First-principles data

* potassium copper phosphide (K3Cu3P2) (R-3m), under an applied pressure of 4 GPa: DD-PBE0 calculated E_gap 2.00 eV
* yttrium silver carbide (Y2AgC) (R-3m): HSE06 hybrid DFT density of states within about 0.2 eV of the Fermi energy 0.786 states/eV per atom, mean Fermi speed 3.447 10⁵ m/s
* Ta-Ru-Al compound TaRu5Al4 (P4/mmm): r2SCAN meta-GGA mean atomic volume 13.8 A^3/atom
* Hf-Zr-Rh compound Hf2Zr3Rh (R-3m), lattice fixed to that of Hf2Ti3Rh: r2SCAN meta-GGA product of resistivity and electron mean free path along the c direction 11.80 10⁻¹⁶ Ω m²
* KCdIrH6 (F-43m): BLYP+D3(BJ)+SOC formation energy from the elements -0.13 eV per atom
* scandium aluminum nitride (ScAl3N4) (Amm2): RPA@r2SCAN formation energy from the elements -1.54 eV per atom
* Fe-Pt-Ni compound FePtNi2 (P4/mmm): EAM (force field) (remark: without LO-TO splitting) maximum zone-center phonon frequency (no LO-TO splitting) 281 cm^-1
* Ca2Zn2SeS3 (C2): r2SCAN meta-GGA calculated E_gap 2.88 eV
* Ga7P2As4Sb (R3m): DFT (PBEsol) mean atomic volume 22.7 A^3/atom
* NiAs-type SnCu, biaxial ε∥ = -1.2%, (10-10) plane: HSE06 hybrid DFT strain energy 2.511 meV/atom, mean biaxial stress (tension positive) -1.723 GPa
* magnesium zinc oxide (Mg3Zn4O7) (R3m), biaxial ε∥ = +2%, (0001) plane: DFT (PBEsol) (remark: doubtful) ε∞ (isotropic average) 4.196, directionally averaged long-wavelength refractive index 2.048
* Ta-Au compound TaAu4 (I4/mmm): DFT-LDA mean atomic volume 16.7 A^3/atom